First-principles data

## Li3BrICl [#9]
HISS results
remark: doubtful: it includes the strain energy of another functional's geometry
energy of mixing from Li3BrI2 and Li3BrCl2 in the Imm2 structure: 8.467 meV/atom